When a neutral Hf monovacancy in ordered Hf0.5Ti0.5N (P-6m2, hexagonal) (36-atom cell) is calculated with DFT-LDA, the density of states N(E) averaged over approximately E_F ± 0.4 eV is 0.293 states/eV per atom.
We ran DFT (PBE) on ordered Al0.5Ga1.5NP (P3m1, trigonal) (under +2.4% of biaxial strain in the (0001) plane) and found that its density of states N(E) averaged over approximately E_F ± 0.4 eV is 0.068 states/eV per atom.
When ordered NiGe0.5Si0.5 (Pmm2, orthorhombic) is calculated with RPBE, the density of states N(E) averaged over approximately E_F ± 0.4 eV is 0.314 states/eV per atom.
When ordered SrNiSi0.5Ge0.5 (Pmm2, orthorhombic) is calculated with r2SCAN meta-GGA, the density of states N(E) averaged over approximately E_F ± 0.4 eV is 0.776 states/eV per atom.
When Te substituting for P in TaP (P-6m2) (under -1.2% of biaxial strain in the (0001) plane, 5.56% Te) is calculated with DFT (PBEsol) (remark: doubtful: the k-mesh, or the interpolation on it, may be too coarse), the density of states N(E) averaged over approximately E_F ± 0.4 eV is 0.168 states/eV per atom.
We ran DFT (PBEsol) on B2 CoAl and found that its density of states N(E) averaged over approximately E_F ± 0.4 eV is 0.427 states/eV per atom, its ħω_p (directional average) is 4.071 eV and its direction-averaged ρλ is 16.68 10⁻¹⁶ Ω m².
We ran DFT-LDA on an Au atom occupying a Co lattice site (site 3 of 5) in Co2Rh (P-6m2, hexagonal) (12.5% Au) and found that its density of states N(E) averaged over approximately E_F ± 0.4 eV is 1.531 states/eV per atom, its spin polarization ratio near the Fermi energy is -12.07 %, its total spin magnetic moment of the cell is 10.01 Bohr magnetons and its maximum local spin moment is 1.887 Bohr magnetons.
When a neutral As monovacancy in Sb2AsS2 (C2/m, monoclinic) (30-atom cell) is calculated with DFT (PBEsol), the density of states N(E) averaged over approximately E_F ± 0.4 eV is 0.144 states/eV per atom.
When MoWN (I-4m2, tetragonal) is calculated with DFT (PBEsol), the density of states N(E) averaged over approximately E_F ± 0.4 eV is 0.613 states/eV per atom.
When a neutral native Ga interstitial in θ-Ga2Cu (P4/mmm, tetragonal) (24-atom cell) is calculated with r2SCAN meta-GGA, the density of states N(E) averaged over approximately E_F ± 0.4 eV is 0.246 states/eV per atom.
When V substituting for Ti (next to 3 C and 3 N) in Ti2HfCN2 (P3m1) (25% V) is calculated with vdW-DF-cx, the density of states N(E) averaged over approximately E_F ± 0.4 eV is 0.399 states/eV per atom.
We ran DFT (PBEsol) on HgBa2CuO4 (P4/mmm) (remark: doubtful) and found that its density of states N(E) averaged over approximately E_F ± 0.4 eV is 0.099 states/eV per atom.
When a neutral B interstitial in ordered W0.5Mo0.5N (P3m1, trigonal) (32-atom cell) is calculated with DFT (PBE), the density of states N(E) averaged over approximately E_F ± 0.4 eV is 0.400 states/eV per atom.
When Ga substituting for Sn in Sn2CSi (P-4m2) (1 in 16) is calculated with r2SCAN meta-GGA, the density of states N(E) averaged over approximately E_F ± 0.4 eV is 0.187 states/eV per atom.
When pyrite-type PtSb2 (Pa-3) is calculated with r2SCAN meta-GGA, the density of states N(E) averaged over approximately E_F ± 0.4 eV is 0.135 states/eV per atom.
When Ni substituting for Rh in RhCo (R-3m) (1 in 16) is calculated with r2SCAN+rVV10, the density of states N(E) averaged over approximately E_F ± 0.4 eV is 1.000 states/eV per atom, the spin polarization ratio near the Fermi energy is -56.45 %, the total spin magnetic moment of the cell is 43.04 Bohr magnetons and the maximum local spin moment is 2.184 Bohr magnetons.
We ran r2SCAN+D3(BJ)-ATM on N substituting for O (site 3 of 6) in CuZnO2 (P3m1) (1 in 18) and found that its density of states N(E) averaged over approximately E_F ± 0.4 eV is 0.723 states/eV per atom.
When YCI (C2/m, monoclinic) is calculated with PBE+D3(BJ), the density of states N(E) averaged over approximately E_F ± 0.4 eV is 0.261 states/eV per atom.
We ran optB88-vdW on C54-TiSi2 and found that its density of states N(E) averaged over approximately E_F ± 0.4 eV is 0.357 states/eV per atom.
When Pt5La (P6/mmm, hexagonal) is calculated with DFT (PBEsol), the density of states N(E) averaged over approximately E_F ± 0.4 eV is 0.704 states/eV per atom.
When Si12C10SnGe (Amm2) is calculated with SCAN, the density of states N(E) averaged over approximately E_F ± 0.4 eV is 0.063 states/eV per atom.
We ran DFT (PBE) on a neutral Ta-on-Nb antisite defect in Nb2TaC3 (Immm, orthorhombic) (30-atom cell) and found that its density of states N(E) averaged over approximately E_F ± 0.4 eV is 0.351 states/eV per atom.
When Sn2TaS5Se (P3m1, trigonal) is calculated with DFT (PBE), the density of states N(E) averaged over approximately E_F ± 0.4 eV is 0.223 states/eV per atom.
When Al2CuCo (P4/mmm, tetragonal) is calculated with MS2, the density of states N(E) averaged over approximately E_F ± 0.4 eV is 0.274 states/eV per atom, the spin polarization ratio near the Fermi energy is -7.34 % and the maximum local spin moment is 0.902 Bohr magnetons.
We ran WC on InLiO (P4/mmm) (under -1.5% of biaxial strain in the (001) plane (on the ordered crystal's own axes)) and found that its density of states N(E) averaged over approximately E_F ± 0.4 eV is 0.166 states/eV per atom.
We ran r2SCAN meta-GGA on a neutral W monovacancy in ordered W0.5Mo0.5C (Pmm2, orthorhombic) (32-atom cell) and found that its density of states N(E) averaged over approximately E_F ± 0.4 eV is 0.282 states/eV per atom.
We ran DFT (PBE) on Ga6AsP2Sb3 (P31m) and found that its density of states N(E) averaged over approximately E_F ± 0.4 eV is 0.069 states/eV per atom.
When BaSrIrO4 (I4mm) is calculated with DFT (PBEsol) (remark: doubtful), the density of states N(E) averaged over approximately E_F ± 0.4 eV is 0.431 states/eV per atom.
When an Al atom occupying a Ge lattice site in Hf3Ge2 (P4/mbm, tetragonal) (1 in 12) is calculated with LAK, the density of states N(E) averaged over approximately E_F ± 0.4 eV is 0.561 states/eV per atom.
When In2Al7Ni6 (R3, rhombohedral) is calculated with DFT-LDA, the density of states N(E) averaged over approximately E_F ± 0.4 eV is 0.299 states/eV per atom.
When WSnS2TeSe (P3m1, trigonal) is calculated with r2SCAN meta-GGA, the density of states N(E) averaged over approximately E_F ± 0.4 eV is 0.181 states/eV per atom.
When a B atom occupying a C lattice site in Zr3HfCN3 (P3m1, trigonal) (1 in 4) is calculated with optB88-vdW, the density of states N(E) averaged over approximately E_F ± 0.4 eV is 0.277 states/eV per atom.